In experiments on undoped Sc2O3 (Ia-3), the band gap is 5.9 eV (single crystal). HSE06 gives a lead-on-scandium substitution (site 3 of 3) in B-type scandium oxide (C2/m, #12) (1 in 12) (remark: doubtful: a hybrid seldom loses a moment, so this one has probably kept a false state from its start) a calculated largest energy gap near the Fermi level of 2.394 eV, a calculated E_gap (HOMO-LUMO) of 0.000 eV, a net spin magnetization integrated over the cell of 0.000 Bohr magnetons and a maximum site-projected spin moment of 0.000 Bohr magnetons.